First-principles data

crystal, symmetry, system, method, remark, formation energy [eV per atom]
plutonium iridium boride PuIr3B2, "P6/mmm, hexagonal", -, PBEsol, -, -0.60
tin rhenium selenide SnReSe4, "C2/m, monoclinic", -, r2SCAN, doubtful: it includes the strain energy of another functional's geometry, -0.26
ordered EuZnGe0.5Sn0.5, "P-6m2, hexagonal", -, r2SCAN, doubtful: it relaxed to a cell whose proportions differ from the given one's by over 8%, -0.64
Ni-Rh-Pt compound Ni3RhPt4, "I4/mmm, tetragonal", -, r2SCAN, doubtful: it includes the strain energy of another functional's geometry, -0.09
barium metaniobate, "Pbcn, orthorhombic", -, r2SCAN, -, -3.15
Zn2Hg3SSe4, R3m, -, r2SCAN, -, -0.44
Pd-Ni compound Pd2Ni, "Pnma, orthorhombic", FM spin arrangement, r2SCAN, -, 0.01
strontium nickelate, "P63mc, hexagonal", -, AM05, -, -1.86
SrZn2O3, Immm, -, PBEsol, -, -1.89
Ni-Cu compound Ni4Cu3, "I4/mmm, tetragonal", -, PBEsol, -, 0.02
zinc scandium oxide ZnSc2O, "R-3m, rhombohedral", -, RPA@r2SCAN, -, -1.64
Hf-Ir-Pd-In compound Hf3IrPdIn3, "P-6, hexagonal", -, r2SCAN+rVV10, doubtful: it includes the strain energy of another functional's geometry, -0.64
As2Se5Sn2, "P-3m1, trigonal", -, MACE-MPA-0+D3(BJ) (machine-learned potential), -, -0.30
calcium copper aluminum germanide CaCuAl4Ge2, "R-3m, rhombohedral", -, BEEF-vdW, -, -0.28
Mn-Co-Ni-Al compound Mn4CoNi7Al4, "P-43m, cubic", -, PBEsol, -, -0.38
Ti-Cu compound TiCu7, "Fm-3m, cubic", -, PET-OMat-S (machine-learned potential), -, 0.08